Crystal, Symmetry, System, Method, Remark, Result
otherwise H-terminated Si(110), -, "band of the Ge-H stretch of GeH3 bonded to Ge (mixed with the Si-H stretch of SiH bonded to three Si; 2 modes per cell) at the reacting site after the step Ge2H6(g) → GeH3* + GeH3* (at two bonded surface atoms (bare Ge and bare Ge)), A_cell = 1.3 nm²", GGA-PBEsol, the product may have lower forms, mean length of the bonds involved in the stretch 1.533 Å
"Ru(10-10) surface carrying 1.1 adsorbed hydrogen atoms per nm², with no termination before adsorption", -, "reaction H(g) → H(surface), A = 0.92 nm² per surface cell", r2SCAN+rVV10, this method missed its lab check; r2SCAN+rVV10's magnetism here may be an artefact, "integral reaction energy at this coverage, averaged from zero coverage -2.96 eV"
"fluorinated monoclinic HfO2(001), with 7.6 bridging F per nm²", -, "surface Hf atom (bonded to 4 O, 2 F and H; 1.1 Å below the adsorbate-free surface's top heavy atom) beside intact adsorbed B2H6, coverage 0.95 per nm²", r2SCAN ΔSCF on r2SCAN+rVV10 geometries, "its lab check passed, but had no case like this; one of several forms of this termination; the surface is metastable, as it has a lower form; its calibration, in a metal, may not carry over; at best metastable, as a reacted form is lower; less sure for a transition metal in a compound", "EB(Hf 4f7/2) (adsorbate-free surface E_vac = 0, calibrated to one experimental line) 22.72 eV"
missing N atom near the interface of an Al2SiO5 film on GaN(0001), -, "1.5 Å inside GaN from interface 1, Al2SiO5/GaN on the (0001) Ga face", TASK, one site in one model; one charge is only metastable; the same calculation in HSE06 missed its lab check, Fermi level position above the GaN VBM where the stable charge state changes between -1 and -2 4.16 eV; Fermi level position above the GaN VBM where the stable charge state changes between -2 and -3 3.96 eV
Ni3Si, Pm-3m, Ti on Si's site, PBEsol on r2SCAN geometries, not checked against measurements, dissolution energy of Ti with elemental bulk Ti and Si as reference states 0.30 eV
Ruddlesden-Popper Sr5Ti4O13 with 2 Sr replaced by K and 2 Ti replaced by Ta per 2 formula units, -, "minimum-energy arrangement found, unstressed, space group C2, Ruddlesden-Popper parent axes a ≤ b", GGA-PBEsol, the same calculation in PBEsol on the r2SCAN+rVV10 structure missed its lab check, "ε∞,aa 5.44; ε^∞_bb 5.44; ε∞ (E ∥ c) 5.00"
beta-Si3N4 (0001) surface bearing 6.0 NH2 and 6.0 NH per nm², -, "etch step (*N)2Si(OH)2 + H2O(g) + NH3(g) → (*N)Si(OH)3 + *NH + NH3(g) (H2O breaking the Si-N back bond, with NH3 as the proton's relay; once the site has reacted with 1 H2O; the site also has a dative bond to *NH2), A = 1.50 nm² per surface cell", r2SCAN+rVV10, other bonds change too, new silicon–oxygen bond length in the product 1.63 Å; new nitrogen–hydrogen bond length in the product 1.02 Å
amorphous indium gallium zinc oxide with an atomic ratio of In:Ga:Zn = 1:1:4, -, "Zn atom (neighbours O at 1.98, 1.98 and 1.99 Å; H at 1.59 Å; nearest metal Zn at 2.95 Å; 1.59 Å from the defect) at an O vacancy holding one H (charge -1; as H on metal; the missing O was bonded to 1 Ga and 2 Zn; nearest metals Zn at 1.4 Å, Ga at 1.8 Å, Zn at 2.0 Å, Zn at 3.4 Å and In at 3.6 Å)", LAK on r2SCAN geometries, "such values missed their lab check; a learned potential made the glass; it may ionize in a larger cell; metals trap two of the electrons, and in HSE06 such forms are almost never as stable as charge +1", ⁶⁷Zn quadrupolar coupling constant C_Q -18.6 MHz; EFG asymmetry parameter η 0.69
a-SiO2 with 4.1 OH/nm², -, "etch step (*O)2SiF(OH) + HF(g) + NH3(g) → (*O)2SiF2 + H2O(g) + NH3(g) (HF replacing OH, with NH3 as the proton's relay), 1.45 nm² cell, Si site starting with one 1.59 Å bond to F and 1.59, 1.61 and 1.63 Å bonds to O", RPBE//r2SCAN+rVV10, "not checked against measurements; a proton is already shared or passed in the adsorbed state; one patch of a glass that a learned potential made; one site of one small amorphous model; the reference surface relaxed to a lower form; the surface is metastable, as it has a lower form", "joint adsorption energy of both molecules prior to reaction, with negative values for bound states -0.74 eV"
Si2H6 adsorbed on Si-terminated MnP-type RhSi(011) (axes b < a < c) precovered with 4.4 PF3 per nm², -, lateral cell area: 1.58 nm², rev-vdW-DF2, this method missed its lab check on clean surfaces; an adsorbed state may be short-lived; it binds differently on the clean surface, change in adsorption energy relative to the clean surface (positive = weaker binding) 0.53 eV
GaN (gallium mononitride), P63mc, "periodically ordered alloy containing 1 Al_Ga per 8 Ga lattice sites, wurtzite phase, neutral Ga7AlN8 cell with P3m1 symmetry, under uniaxial tensile stress in the [0001] direction", r²SCAN, -, energy relative to the unstrained structure at 13.4% tensile strain 197.4 meV atom⁻¹; energy relative to the unstrained structure at 15% tensile strain 234.7 meV atom⁻¹; energy relative to the unstrained structure at 17.5% tensile strain 287.6 meV atom⁻¹
hydroxylated m-ZrO2(001) at a bridging OH coverage of 7.5 nm⁻², -, "Al atom (in CH3AlCl; bonded to C and Cl, and to 3 O of the surface) of the adsorbed product of the step O-H* + AlMe2Cl → O-AlMeCl* + CH4, surface coverage 0.93 nm⁻²", r2SCAN ΔSCF on r2SCAN+rVV10 geometries, "its lab check passed, but had no case like this; its calibration, in a metal, may not carry over; the product may have lower forms", "EB(Al 2p3/2) (adsorbate-free surface E_vac = 0, calibrated to one experimental line) 78.45 eV"
anatase TiO2, I41/amd, "N on O's site next to Y on Ti's site, charge +1, spin 1/2, about Cs symmetry, nucleus: O with 1 N at 1.34 Å and 3 Ti at 2.03 to 2.66 Å, 1.34 Å from the atom with the most spin", DD-PBE0 on HSE06 geometries, -, isotropic hyperfine interaction with the oxygen-17 nucleus -26.6 MHz; uniaxial hyperfine constant b of the oxygen-17 nucleus (A∥ = a + 2b) -52.8 MHz; oxygen-17 quadrupole coupling constant (QCC) -10.2 MHz; net unpaired spin inside the atomic Voronoi polyhedron 0.294 electrons
tetragonal P42/nmc Hf0.5Zr0.5O2 co-doped with Y on 3.12% of cation sites and F on 1.56% of anion sites, -, "fully relaxed Zr16Hf15YO63F supercell, one special quasi-random structure", GGA-PBEsol, the same calculation in r2SCAN+rVV10 missed its lab check, energy relative to the polar orthorhombic Pca2_1 phase 49.2 meV per formula unit
4H-SiC (P63mc) with Cd on 6.25% of the C sites (3.0×10²¹ cm⁻³), -, "periodic array of neutral dopants, site beside 4 Si (hexagonal), at the undoped r2SCAN lattice, site symmetry 3m, no spin-orbit coupling", r²SCAN, "not checked against measurements; the structure may be peculiar to so small a cell; another form is close in energy, and other methods may prefer it", shift of the lowest VBM sublevel (doped − undoped) -0.265 eV; spectral weight carried by the lowest component of the split valence band maximum 71 %; Ev(doped) − Ev(undoped) for the second-lowest sublevel of the split edge 4.079 eV; Bloch spectral weight of the second level of the split VBM in order of increasing energy 8 %
In2O3 with an amorphous structure, -, "O atom (bonded to 3 In at 2.07 to 2.21 Å), pristine, quenched model 6", HSE06 on r2SCAN geometries, such values missed their lab check; a learned potential made the glass, C_Q (e²qQ/h) of ¹⁷O 3.54 MHz